Calculated properties

Crystal & Space group & Method & Magnetic moment per atom [μB/atom] & expt. \\
\hline
Y2Ni4Ga3Si & P-4m2 & r²SCAN & 0.1 & - \\
RbFeVSe3 & No. 11 & r²SCAN & 0.3 & - \\
VNi2Cu & P4/mmm & r²SCAN & 0.0 & - \\
CrFeZn2 & No. 99 & r²SCAN & 0.7 & - \\
Na2LiHgF6 & No. 1 & r²SCAN & 0.1 & - \\
C12H12Cl4Cu2N6 & No. 15 & r²SCAN+rVV10 & 0.0 & - \\
FrAmO2 & P63/mmc & r²SCAN & 1.5 & - \\
CoFe(PO4)2 & No. 1 & r²SCAN+U & 0.0 & - \\
Rb3CaCu2F9 & No. 164 & r²SCAN & 0.1 & - \\
Fe13Si2 & No. 12 & r²SCAN & 2.2 & - \\
Na2VBr2Cl2 & Cmmm & r²SCAN+U+rVV10 & 0.0 & - \\
MnNi3 & No. 166 & r²SCAN & 1.4 & MnNi3 (Pm-3m): saturation moment per atom = 1.015 μB (ordered, annealed 3 weeks at 470 C, extrapolated to infinite field and 0 K, specific magnetization) \\